Computed values

## hydroxylated m-HfO$_2$($\bar{1}$11) surface (OH coverage: 2.3 nm⁻² terminal, 2.3 nm⁻² bridging), those unreacted O-H bonds that were held in place (2 per cell) around the step O-H* + O-MoO2Cl* → (O)2MoO2* + HCl (earlier: MoO2Cl2 binds at O-H and loses Cl as HCl), computational cell 1.3 nm² in area
finite-field PBEsol results
remark: not checked against measurements; other bonds also changed, which the equation doesn't show; each bond is taken as a local mode
sum of the infrared intensities of their stretching vibrations before the step, for light polarized along the surface normal: 40 km/mol

## one Pd adatom at the triangular-microfaceted B step of the Ru(0001) surface
GGA-PBEsol results
remark: the same calculation in r2SCAN+rVV10 missed its lab check on metal adatoms
E$_{ads}$(step foot) relative to the gas-phase atom (negative = exothermic): -4.805 eV

## gaseous TaCl4(NiPr2), name: tetrachloro(diisopropylamido)tantalum
G0W0@ωB97X-D3(BJ)//ωB97X-D3(BJ) results
remark: not checked against measurements
vertical ionization energy from occupied level 13 (counted from the HOMO, degenerate levels as one): 13.5 eV
vertical ionization energy from occupied level 14 (counted from the HOMO, degenerate levels as one): 13.5 eV
vertical ionization energy from occupied level 15 (counted from the HOMO, degenerate levels as one): 13.9 eV
vertical ionization energy from occupied level 16 (counted from the HOMO, degenerate levels as one): 14.2 eV
vertical ionization energy from occupied level 17 (counted from the HOMO, degenerate levels as one): 14.3 eV
vertical ionization energy from occupied level 18 (counted from the HOMO, degenerate levels as one): 14.9 eV

## polar orthorhombic (Pca21) ZrO2 with Y on 3.12% of the cation sites and H on 1.56% of the anion sites, stress-free, one quasi-random Zr31YO63H cell, single domain, axis 1 the long one and 3 along the polarization as counted from fluorite
GGA-PBEsol results
remark: not checked against measurements
elastic stiffness C$_{44}$: 80 GPa
elastic stiffness C$_{55}$: 81 GPa
elastic stiffness C$_{66}$: 116 GPa

## m-ZrO$_2$, V$_{\mathrm{O}}$–Si$_{\mathrm{Zr}}$ center, charge -1, spin 1/2, on the O site with 3 Zr at a mean 2.09 Å, about C1 symmetry, nucleus: Zr with 7 O at 2.04 to 2.29 Å, 3.41 Å from the atom with the most spin
PBEsol on HSE06 geometries results
remark: the isotropic part is numerically unsure by about 3 MHz; the isotropic part lacks core polarization
isotropic ⁹¹Zr HFCC: -9.27 MHz

## elementary step *SiH$_3$Cl → *SiH$_3$ + *Cl on Si-terminated C54-TiSi$_2$(111) in the presence of 4.4 preadsorbed CH$_3$CH(CH$_3$)O per nm², slab area 1.36 × 10⁻¹⁴ cm² per cell
harmonic transition-state theory on r2SCAN+rVV10//rev-vdW-DF2 results
remark: the same calculation in rev-vdW-DF2 missed its lab check on clean surfaces' barriers; the layer has a lower arrangement that the search missed; the saddle has no imaginary mode on a rigid slab; the surface itself rearranges; counts from the reactant's rearranged layer; the top may be too high, as its layer is in a higher form than the reactant's; the search may have missed a lower arrangement of the layer; further bonds break past the saddle
log10 γ (reaction probability per gas-phase collision with the surface, no blocking by the layer, 300 °C): -10.6

## amorphous In-Ga-Zn oxide (In:Ga:Zn = 1:1:2), In atom (bonded to 5 O; 2.96 Å from the defect) at an O vacancy with one H 3.1 Å away (charge -1; as H on metal; the missing O was bonded to 2 Ga and 1 Zn; the metals nearest to the vacant site are In at 1.8 Å, Zn at 2.1 Å, Ga at 2.7 Å, In at 3.0 Å and Ga at 3.1 Å)
HSE06 on r2SCAN geometries results
remark: such values missed their lab check, which had only other elements; a learned potential made the glass; it may ionize in a larger cell; metals trap two of the electrons, and in HSE06 such forms are almost never as stable as charge +1; the sign means little, as η is near 1
¹¹⁵In NMR quadrupolar coupling parameter C_Q: -247 MHz

## amorphous In-Zn oxide (In:Zn = 5:1), O atom (bonded to 1 In and 2 Zn; 3.92 Å from the defect) at an O vacancy holding two H (charge +2; as one H on metal and a hydroxyl; the missing O was bonded to 3 In; nearest metals In at 1.9 Å, In at 2.2 Å, In at 2.7 Å, In at 3.1 Å and In at 3.3 Å)
r²SCAN results
remark: not checked against measurements; a learned potential made the glass; without the cell's charged background, about 0.2 eV higher per unit of positive charge; with the core hole its sign may differ
O 1s XPS binding energy shift (initial-state approximation) referenced to the mean of all O sites in the defect-free film: -0.39 eV
initial-state contribution to the O 1s binding energy shift, referenced to the same atom with no defect present: 0.11 eV

## the reaction chd* → cyclo[CH2CHCHCHCHCH]* + H* on Rh(111) precovered with 1.9 (MeCp) per nm², 1.57 nm² cell, chd: 1,3-cyclohexadiene
harmonic transition-state theory on rev-vdW-DF2 results
remark: this method missed its lab check on clean surfaces' barriers; the saddle is mainly another motion than the bond's breaking; may be too fast, as any rise to the separated fragments isn't counted
log₁₀ of the forward rate constant k$_f$ (s⁻¹) at 200 °C: 9.3
log₁₀ of the forward rate constant k$_f$ (s⁻¹) at 300 °C: 10.0
log₁₀ of the forward rate constant k$_f$ (s⁻¹) at 400 °C: 10.4

## Ir/Pt(100), single adatom at a close-packed step
r2SCAN+rVV10 results
remark: this method missed its lab check on metal adatoms; the adatom is metastable, as it's lower once it enters or rearranges the surface; the program warned about an electronic state; functionals disagree on its spin
E$_{ads}$(step foot) relative to the gas-phase atom (negative = exothermic): -6.286 eV

## solid Bi(C15H39N4Si3) (C15H39N4Si3 has SMILES C[Si](C)(C)[N-]CCN(CC[N-][Si](C)(C)C)CC[N-][Si](C)(C)C), crystal of discrete molecules packed in R$\bar{3}$, 2 f.u. in the primitive cell
rev-vdW-DF2 results
remark: this method missed its lab check on differences between like compounds; melting and decomposition are ignored; this method overstates metal-organics' vapor pressures, on average over tenfold; this functional's sublimation energies depend on the pseudopotentials
base-10 logarithm of the vapor pressure in Pa at 25 °C: -4.9
base-10 logarithm of the vapor pressure in Pa at 100 °C: -0.1
base-10 logarithm of the vapor pressure in Pa at 150 °C: 2.1
base-10 logarithm of the vapor pressure in Pa at 200 °C: 3.9
T$_{subl}$ at p$_{sat}$ = 1 Torr: 423 K

## Al$_3$Sc (Pm$\bar{3}$m), suspended (111)-oriented film, 3.07 nm in thickness,, slab of 13 atomic layers, ordered O adlayer (3.5 atoms/nm²) on the top surface, 300 K, transport along [10$\bar{1}$]
RPBE on rescaled r2SCAN geometries results
remark: not checked against measurements
G$_{ball}$/W (ΔE$_F$ = -0.2 eV): 15.4 G₀/nm
G$_{ball}$/W (ΔE$_F$ = -0.1 eV): 14.7 G₀/nm
G$_{ball}$/W (ΔE$_F$ = +0.1 eV): 13.6 G₀/nm
G$_{ball}$/W (ΔE$_F$ = +0.2 eV): 14.2 G₀/nm